Calculations on an O atom (bonded to 3 In and 1 Zn at 2.01 to 2.34 Å) in amorphous In-Ga-Zn oxide (In:Ga:Zn = 3:1:2) (defect-free, quenched sample 1) with r2SCAN with semicore states (remark: such values missed their lab check; a learned potential made the glass) yield a C_Q (e²qQ/h) of ¹⁷O of 2.98 MHz.
Calculations on Mo at the Ru(0001)/TiN(111) coincidence interface with N-terminated TiN (one impurity atom per 1.01 nm², near-coincidence match of 16:13 surface cells, in-plane rotation 13.9°, misfit accommodated by straining TiN 0.3% and 0.3%) with r2SCAN meta-GGA (remark: not checked against measurements; an idealized interface, with no sites tried inside the TiN) yield a free-surface segregation energy of a solute from a substitutional site in bulk Ru to the TiN fracture surface (negative if bound) of -0.45 eV.
Calculations on the reaction PH3(g) → PH2* + H* (dissociative adsorption; PH2 goes to the Ga atom and H to the P atom) at two bonded surface atoms (bare Ga and bare P) on clean In0.5Ga0.5P(110) (1.36 nm² cell) with RPBE//r2SCAN+rVV10 (remark: r2SCAN+rVV10 missed its lab check on barriers; one random arrangement of the alloy) yield a transition-state energy relative to the adsorbed state of 1.13 eV, a ΔE_TS with reactants at infinite separation as reference of 0.94 eV and a reverse activation barrier E_a(rev) of 1.15 eV.
Calculations on the gas-phase electron-impact dissociative ionization e + InF(NH2)2 → InF(NH2)⁺ + NH2 + 2e with CCSD(T)//ωB97X-D3(BJ) (remark: not checked against measurements) yield a thermochemical threshold at 0 K of 10.79 eV.
With DFT (PBEsol), we obtain for Mn-doped tetragonal (P42/nmc) HfO2 with Mn on 3.12% of cation sites and compensating vacancies on 1.56% of O sites (fully relaxed, single Hf31MnO63 SQS) (remark: not checked against measurements) a minimum pseudocubic lattice parameter of 5.054 angstrom, a middle pseudocubic lattice parameter of 5.074 angstrom and a largest pseudocubic lattice parameter of 5.158 angstrom.
Calculations on the reaction in which H2O2 in water oxidizes the indium–phosphorus bond of the InP model cluster InCl2(H2O)-PH2 (stepwise oxidative pathway, 1 M etchant, 3 added explicit waters) with LC-ωPBE-D3(BJ)/SMD//B3LYP-D4 (remark: this method missed its lab check; the change with temperature is unreliable; the metal has fewer neighbors than in many solids, so may react far more easily than its film; the metal may hold too few waters; ωB97M-V's barriers on metals are below measured ones) yield a log10(k_Eyring/s⁻¹) per bond at 80 °C with 1 mol/L etchant of -7.5.
With RPBE//r2SCAN+rVV10, we obtain for a full inhibitor layer of (dimethylamino)trimethylsilane (bound by SiMe3(NMe2) → SiC3H9* + C2H6N*) on 0.50 ML O/Mo(110) in the (2×1) phase (3-fold hollow sites) (in-plane cell area 1.82 nm², areal density of 1.1 molecules/nm²) (remark: r2SCAN+rVV10 missed its lab check on layers' densities and losses; sensitive to the site) an average reaction energy per molecule of -0.03 eV and an adsorption reaction energy of the weakest-bound molecule in the layer (negative = exothermic) of 0.04 eV.
With spin-polarized r2SCAN+rVV10 on geometries relaxed without spin, we obtain for a shorted capacitor of tetragonal (P4mm) BaTiO3 (001) between RuO2-ended SrRuO3(001) electrodes (17 cation planes thick, ending in BaO, cubic perovskite SrRuO3 strained to fit the film, abrupt single-domain model, with Sr in place of all the outermost cations at its top interface, at the bottom electrode) (remark: the same calculation in r2SCAN+rVV10 missed its lab check; sensitive to spin; includes any change in the interface's bonding) an n-type SBH difference between polarization states (away from minus toward the electrode) of 0.67 eV.